Simulation summary

GePBr [P63mc], at 3 GPa; rev-vdW-DF2; lowest optical phonon at the zone centre (negative if imaginary): -52.23 cm⁻¹
CaZnSeTe [R3m, No. 160]; WC; lowest optical phonon at the zone centre (negative if imaginary): 17.47 cm⁻¹
cesium iodate [R3m, No. 160], biaxial ε_∥ = -2.4%, (0001) plane; BLYP; lowest optical phonon at the zone centre (negative if imaginary): 66.30 cm⁻¹
K2Ga2As3 [P21/c, No. 14], +2.25% [100] uniaxial strain, lateral dimensions fixed; PBEsol; lowest optical phonon at the zone centre (negative if imaginary): 26.93 cm⁻¹
NbWMoS6 [P3m1, No. 156]; GFN1-xTB (tight binding) (remark: doubtful: it relaxed to a cell whose proportions differ from the given one's by over 8%); lowest optical phonon at the zone centre (negative if imaginary): 18.14 cm⁻¹
Nb5Cr [P4/mmm, No. 123]; MACE-MPA-0 (machine-learned potential); lowest optical phonon at the zone centre (negative if imaginary): 46.80 cm⁻¹
SrVS3 [Cmc21, No. 36]; SevenNet-0 (machine-learned potential); lowest optical phonon at the zone centre (negative if imaginary): -55.59 cm⁻¹
MgMnAu2 [Fm-3m]; PBEsol; lowest optical phonon at the zone centre (negative if imaginary): 77.23 cm⁻¹
YGaBr6 [Fm-3m, No. 225]; SevenNet-0 (machine-learned potential); lowest optical phonon at the zone centre (negative if imaginary): -26.16 cm⁻¹
FeRu3 [Pmm2, No. 25]; MACE-MPA-0 (machine-learned potential); lowest optical phonon at the zone centre (negative if imaginary): 112.3 cm⁻¹
C6H15N3O7 [P21], at 3 GPa; HSE06+D3(BJ); lowest optical phonon at the zone centre (negative if imaginary): 37.09 cm⁻¹
NbMnCoPt [Pmmm, No. 47]; r²SCAN (remark: doubtful); lowest optical phonon at the zone centre (negative if imaginary): 129.5 cm⁻¹